formula; space group; method; result
Cd2 O1 Te1; I-42d; DFT (r2SCAN); "nearest neighbours (Cd–O) 2.22 Å; nearest neighbours (Cd–Te) 2.84 Å"
kesterite Cu2BeSnSe4; -; DFT (r2SCAN); "nearest neighbours (Be–Se) 2.25 Å; nearest neighbours (Cu–Se) 2.41 Å; nearest neighbours (Sn–Se) 2.57 Å"
A-site-ordered spinel CuGaCr4S8; -; DFT (r2SCAN); "nearest neighbours (Cu–S) 2.29 Å; nearest neighbours (Ga–S) 2.29 Å; nearest neighbours (Cr–S) 2.37 Å"
S6 Sn5; C2/m; r2SCAN+rVV10; nearest neighbours (Sn–S) 2.70 Å
Rb2PtSe2; Immm; r2SCAN+rVV10; "nearest neighbours (Pt–Se) 2.49 Å; nearest neighbours (Rb–Se) 3.45 Å"
Ag2 S3 Se1 Y2; Cm; DFT (r2SCAN); "nearest neighbours (Ag–S) 2.61 Å; nearest neighbours (Ag–Se) 2.67 Å; nearest neighbours (Y–S) 2.74 Å"
Ca3RuO6; R-3; DFT (r2SCAN); "nearest neighbours (Ru–O) 1.92 Å; nearest neighbours (Ca–O) 2.30 Å"
Ag1 P1 Si1; R3m; DFT (r2SCAN); "nearest neighbours (Si–P) 2.27 Å; nearest neighbours (Ag–Si) 2.42 Å"
H3 Li1 Ni1; Pm-3m; DFT (r2SCAN); "nearest neighbours (Ni–H) 1.61 Å; nearest neighbours (Li–H) 2.27 Å"
ordered Sr0.8Ca0.2Te; I4/mmm; r2SCAN+rVV10; "nearest neighbours (Ca–Te) 3.21 Å; nearest neighbours (Sr–Te) 3.26 Å"
Al1 Si2 Yb2; P4/mbm; DFT (r2SCAN); "nearest neighbours (Si–Si) 2.37 Å; nearest neighbours (Al–Si) 2.69 Å; nearest neighbours (Yb–Si) 2.90 Å"
BaPb2(CO3)2F2; R-3m; r2SCAN+rVV10; "nearest neighbours (C–O) 1.29 Å; nearest neighbours (Pb–F) 2.22 Å; nearest neighbours (Ba–O) 2.82 Å"
Nb1 O6 Sn1 Ta1; Cm; r2SCAN+rVV10; "nearest neighbours (Nb–O) 1.79 Å; nearest neighbours (Ta–O) 1.86 Å; nearest neighbours (Sn–O) 2.21 Å"
O8 Rb2 Se2 Sr1; R-3m; DFT (r2SCAN); "nearest neighbours (Se–O) 1.64 Å; nearest neighbours (Sr–O) 2.63 Å; nearest neighbours (Rb–O) 2.74 Å"
La3BiSn4O14; R-3m; DFT (r2SCAN); "nearest neighbours (Sn–O) 2.07 Å; nearest neighbours (Bi–O) 2.29 Å; nearest neighbours (La–O) 2.33 Å"
AlPS4; P222; r2SCAN+rVV10; "nearest neighbours (P–S) 2.06 Å; nearest neighbours (Al–S) 2.25 Å"